Formula & Space group & Case & Method & Remark & Result \\
\hline
aqueous Si–N hydrolysis of the Si(NH$_2$)$_2$(OH)-NHSiH$_3$ cluster model of SiN_x with water as the attacking species & - & model with 6 extra explicit waters, reacting associatively in pure water & LC-ωPBE-D3(BJ)/SMD//B3LYP-D4 & this method missed its lab check; in ωB97M-V/SMD it lies below a neighboring minimum, so is no barrier from that side & relative Gibbs energy of TS1 (Si-O formation, 25 °C, separated reactants taken as zero) 44.3 kJ mol⁻¹; TS2 free energy referenced to the free reactants (H-transfer step, T = 25 °C) 40.4 kJ mol⁻¹; Gibbs energy ΔG of transition state 3 (involving 2 hydrogen transfers) at 25 °C referenced to the reactants at infinite separation 34.3 kJ mol⁻¹; G$_{rel}$ (TS5, H transfer, 25 °C, zero at separated reactants) 11.2 kJ mol⁻¹; ΔG‡ of the Si-N bond-breaking transition state TS6 with respect to the separated reactants at 25 °C 0.7 kJ mol⁻¹ \\
amorphous indium-gallium oxide (1:2 In:Ga) & - & O atom (bonded to 1 In and 2 Ga at 1.84 to 2.05 Å), sample 6, generated by quenching, no defect introduced & r2SCAN with semicore states & such values missed their lab check; a learned potential made the glass & C_Q (e²qQ/h) of ¹⁷O 5.13 MHz \\
cassiterite (SnO$_2$) & - & antimony–indium defect pair (Sb$_\text{Sn}$–In$_\text{Sn}$), charge +1, spin 1/2, about Cs symmetry, nucleus: Sn with 6 O at 2.01 to 2.17 Å, 2.17 Å from the atom with the most spin & PBEsol on HSE06 geometries & the isotropic part lacks core polarization & isotropic ¹¹⁹Sn hyperfine coupling constant A$_{iso}$ 126 MHz; anisotropic part (A∥ − a)/2 of the ¹¹⁹Sn hyperfine interaction 3.12 MHz \\
reaction Ru(chd)(CO)3* → Ru(chd)(CO)2* + CO* on Ru(10-15) precovered with 5.9 O per nm² & - & 1.69 nm² cell, chd: 1,3-cyclohexadiene & optB88-vdW//rev-vdW-DF2 & the same calculation in rev-vdW-DF2 missed its lab check on clean surfaces' barriers; the layer rearranges into a higher form than its reference, and a lower one may exist; the search may have missed a lower arrangement of the layer & E$_a$,app (from the gas-phase reactant) -2.52 eV \\
clean Ta(110) & - & surface Ta atom (bonded to 10 Ta, and to Cl of the adsorbate; level with the adsorbate-free surface's top heavy atom; one of 4 alike) beside the adsorbed product of the step HfCl4 → HfCl3* + Cl*, areal coverage of 0.81 per square nanometer & RPBE ΔSCF on r2SCAN+rVV10 geometries & its lab check passed, but had no case like this; the product may have lower forms & Ta 4f7/2 core-level binding energy (CLBE, Fermi-level reference, aligned to one measured peak) 22.00 eV; Ta 4f7/2 BE shift from the substrate signal 0.43 eV \\
As$_2$Se$_3$ in the amorphous state & - & one H2 molecule, guest at the saddle point, in the migration bottleneck of one glass model, centred 1.98 Å from the nearest atom before gas insertion, tightest contact H to Se 2.56 Å & r2SCAN+rVV10 & a learned potential made the glass & highest harmonic vibrational wavenumber of the guest in the rigid glass 4300 1/cm; 2nd highest harmonic frequency of the guest (host atoms fixed) 640 1/cm; 3rd highest harmonic eigenfrequency of the guest with the glass immobilised 420 1/cm; 4th largest harmonic wavenumber of the guest species with the host immobilized 320 1/cm; 5th largest harmonic wavenumber of the guest species with the host immobilized 270 1/cm \\
hydroxylated monoclinic HfO$_2$ ($\bar{1}$11) facet with 2.3 terminal OH and 2.3 μ-OH groups per nm² & - & Ta atom (in C12H29N3Ta; bonded to 3 N, and to 2 O of the surface) of the adsorbed product of the step O-H* + Ta(NtBu)(NEt2)3 → O-Ta(NtBu)(NEt2)2* + HNEt2, areal coverage of 0.76 per square nanometer & PBEsol ΔSCF on r2SCAN+rVV10 geometries & not checked against measurements; the product may have lower forms; less sure for a transition metal in a compound & core-level Ta 4f7/2 binding-energy shift (relative to Ta bonded to 4 N in gaseous Ta(NtBu)(NEt2)3) 1.11 eV \\
a shorted capacitor of polar (Pca21) Hf0.5Zr0.5O2 (001) between O-ended RuO2(100) electrodes & - & 8 cation planes thick, ordered alloy, rutile RuO2 strained to fit the film, abrupt single-domain model, polarization counted from cubic fluorite, with 1/2 O removed and 1/2 F added for each outermost cation at its top interface, polarized away from the top interface, at the interface that the polarization points away from & r2SCAN+rVV10 & not checked against measurements; the film reconstructed here & areal density of Zr(film)–Ru(electrode) contacts 6.3 per nm²; length of the shortest contact between zirconium in the film and ruthenium in the electrode 2.92 Å; average Zr(film)–Ru(electrode) contact distance 3.31 Å; areal density of Hf(film)–Ru(electrode) contacts 6.3 per nm²; length of the shortest contact between hafnium in the film and ruthenium in the electrode 3.05 Å; average Hf(film)–Ru(electrode) contact distance 3.27 Å \\
a-Ta$_2$O$_5$ with OH coverage of 4.7 nm⁻² & - & C atom (in C9H24N3Zr; bonded to 3 H and N; one of 3 alike) of the adsorbed product of the step O-H* + Zr(NEtMe)4 → O-Zr(NEtMe)3* + HNEtMe, areal coverage of 0.79 per square nanometer & r2SCAN ΔSCF on r2SCAN+rVV10 geometries & its lab check passed, but had no case like this; one small patch, and a learned potential made the glass; the surface is metastable, as it has a lower form; the product may have lower forms & binding energy E$_b$ of the carbon 1s level with respect to the vacuum level of the surface without adsorbates (calibrated to one measured line) 290.21 eV \\
cubic (zinc blende) Al$_{0.75}$Sc$_{0.25}$N with 2.08% cation substitution by Be and 2.08% anion substitution by O & - & 0 GPa, Al$_{35}$Sc$_{12}$BeN$_{47}$O quasirandom supercell, single configuration & r2SCAN+rVV10 & - & average effective coordination number of N 3.8; mean bond length around N 1.927 Å; average effective coordination number of O 2.7; mean bond length around O 1.861 Å \\
amorphous indium-zinc oxide (5:1 In:Zn) & - & O atom (bonded to 3 In and 1 Zn; 3.99 Å from the defect) at interstitial H (charge -1; as H on metal; nearest metals In at 1.9 Å, In at 1.9 Å, In at 3.2 Å, In at 3.2 Å and In at 3.5 Å) & HSE06 on r2SCAN geometries & such values missed their lab check; a learned potential made the glass; usually not the lowest form at this charge; includes a lasting rearrangement of the glass; the sign means little, as η is near 1 & C_Q (e²qQ/h) of ¹⁷O 1.05 MHz \\
the reaction NiCl2* + SiH3* → NiCl* + SiH3Cl* on Ni/Si-terminated NiSi(010) (axes b < a < c) & - & - & RPBE//rev-vdW-DF2 & this method puts whole depositions too far uphill; a pose with a barely broken bond is lower & reaction energy relative to isolated adsorbed species, without coadsorbate interactions -0.04 eV \\
Ge-I & - & indium–arsenic defect pair (In$_\text{Ge}$–As$_\text{Ge}$), energetically preferred configuration in each charge state & DFT-r2SCAN & - & relaxation volume of the defect with charge 0 12.2 Å^3; formation energy sensitivity to equibiaxial tensile strain in the (001) plane for the defect with charge 0, ∂E$_{form}$/∂ε -71 meV/%; strain derivative of the defect formation energy for uniaxial stress along [110] (tensile strain positive), charge state 0, minimum over defect orientations -37 meV/%; rate of change of the formation energy with uniaxial-stress tensile strain along [110], q = 0, highest value over orientations -33 meV/% \\
HfZrO$_4$ & Pc & lanthanum–carbon defect pair (La$_\text{Hf}$–C$_\text{O}$), polar orthorhombic phase, Hf and Zr in alternate (001) planes, charge 0, spin 1/2, on the O site with 2 Hf and 2 Zr at a mean 2.19 Å, about C1 symmetry, nucleus: O with 2 Hf at 2.13 to 2.24 Å and 2 Zr at 2.17 to 2.41 Å, 2.55 Å from the atom with the most spin & r2SCAN on HSE06 geometries & this charge is never the stable one & ¹⁷O NQCC -1.09 MHz; N↑ − N↓ in the atom's Voronoi cell 0.045 electrons \\
an O vacancy near the interface of HfO2/SiO2 on Si0.5Ge0.5(001) strained to Si & - & 1.1 Å into the amorphous SiO2 from interface 1, the upper (001) face of Si0.5Ge0.5 against SiO2, total charge 0, reaction: Si-Si + H2O → Si-OH + H-Si & HISS & one path at one site in one model; may include a change elsewhere in the stack; not checked against measurements & forward activation energy 0.37 eV; reverse reaction barrier 3.12 eV; total-energy change from initial to final state -2.75 eV \\
monolayer WS$_2$ & - & one impact of a neutral 5 eV H atom, at normal incidence, trajectory 0.49 Å from the outermost S and 1.42 Å from W lying 1.6 Å below the top, 0 K substrate, depths referenced to the uppermost host atom, positive downward, negative above it & r2SCAN molecular dynamics & one trajectory, not a mean & potential energy gain after 0.3 fs -0.03 eV; potential energy gain after 2.3 fs -0.04 eV; potential energy gain after 4.3 fs -0.04 eV; potential energy gain after 6.4 fs 0.60 eV; potential energy gain after 7.8 fs 3.53 eV; potential energy gain after 9.2 fs 0.31 eV \\
amorphous gallium-zinc oxide (1:5 Ga:Zn) & - & O atom (bonded to 1 Ga and 2 Zn; 3.17 Å from the defect) at an O vacancy holding one H (charge -1; as H on metal; the missing O was bonded to 4 Zn; nearest metals Zn at 1.6 Å, Zn at 1.8 Å, Zn at 1.8 Å, Zn at 2.5 Å and Zn at 3.4 Å) & DFT-r2SCAN & such values missed their lab check; a learned potential made the glass; metals trap two of the electrons, and in HSE06 such forms are almost never as stable as charge +1 & C_Q (e²qQ/h) of ¹⁷O 5.66 MHz; asymmetry parameter η of the electric field gradient tensor 0.39 \\
N_O + H near the interface of amorphous SiO$_2$ on amorphous InGaZnO$_4$ & - & 1.1 Å into the a-InGaZnO$_4$ from interface 2 & DFT-r2SCAN & one site in one model; includes a wider rearrangement of the stack; not checked against measurements & binding energy E$_b$ referenced to an isolated H atom, positive for a bound state, with the defect charge unchanged at +1 4.34 eV \\
a-La$_2$O$_3$/a-SiO$_2$ interface with a nearby oxygen vacancy & - & a-La$_2$O$_3$ side, 2.4 Å from interface 1, site with 3 La nearest neighbors & DFT-HSE06 & one site in one model; the glass itself may hold the carrier; this method missed its lab check & ε(+1/0) − E$_{VBM}$, a-La$_2$O$_3$ 3.87 eV; depth of the (+1/0) defect level below the conduction band edge of amorphous La$_2$O$_3$ 0.85 eV; ε(+1/0) − E$_{VBM}$, a-SiO$_2$ 5.97 eV; depth of the (+1/0) defect level below the conduction band edge of amorphous SiO$_2$ 1.50 eV; ε(0/-1) − E$_{VBM}$, a-La$_2$O$_3$ 4.32 eV; depth of the (0/-1) defect level below the conduction band edge of amorphous La$_2$O$_3$ 0.40 eV \\
a rearranged form of hydroxylated hexagonal La2O3(0001), with OH, after adsorbing 5.0 HF per nm² & - & 1.20 nm² cell & r2SCAN+rVV10 & a rebuilt layer, which a real surface needn't reach & q_La from Bader analysis before modification, averaged over surface La that will bond to 1 added H 2.09 e; mean net atomic charge (Bader) after modification, surface La with 1 added H neighbors 2.14 e; d$_{bb}$(La–O), mean over intact back bonds, before modification, surface La bonded to 1 added H 2.490 Å; avg. La-O back bond length, modified surface, intact bonds, surface La with 1 added H 2.535 Å \\
the reaction Ir(CH2CHCHCH2)Cp(g) + 1/2 CH3CH2OH(g) → Ir(s) + CpH(g) + CH2CHCHCH2(g) + 1/2 CH3CHO(g) & - & - & CCSD(T) with measured sublimation enthalpies & - & ΔH_298K for the reaction 0.32 eV \\
V–O bond cleavage in VO(OH)$_2$-OVO(OH)$_2$ (a cluster model of V$_2$O$_5$) by F⁻ in aqueous solution & - & 1 M etchant, 3 more waters treated explicitly, bond from the metal to the incoming group forms first & ωB97M-V/SMD//B3LYP-D4 & this method missed its lab check; the vibrations don't confirm a saddle; includes the metal's uptake of water; the metal may hold too few waters; forms with a further bridge, which can be much lower, were left out & TS2 electronic energy (V-O bond breaks, vs. free reactants) -75.4 kJ mol⁻¹ \\
a bilayer of GaSe-type GaInS2 (S-Ga-In-S from the bottom) on GaSe-type GaInS2 (S-In-Ga-S from the bottom) in AbbA BaaB stacking & - & sites lettered from the bottom, anions in capitals & r2SCAN+rVV10 & not checked against measurements & VBM relative to the vacuum level above (at 0.14 of the way from Γ to K) -6.555 eV; layer-resolved VBM weight (layer 1, numbered bottom to top) 50 %; layer-resolved VBM weight (layer 2, numbered bottom to top) 50 %; zone-center conduction-band minimum (CBM) measured from the upper-surface vacuum level -4.516 eV; proportion of the conduction-band-edge state localised in layer 1 from the bottom 50 %; proportion of the conduction-band-edge state localised in layer 2 from the bottom 50 % \\
substitutional W on the Co site at the Σ3 (112)[1$\bar{1}$0] symmetric tilt grain boundary in CoSi$_2$ (fluorite structure) & - & areal solute density 1/1.04 nm⁻² & RPBE & not checked against measurements; the fracture surfaces are metastable; a lower, rearranged form isn't counted & effect of solute on work of separation, per solute atom, Rice-Wang (positive = cohesion-enhancing, negative = embrittling), without solute rearrangement to other surface sites 0.07 eV \\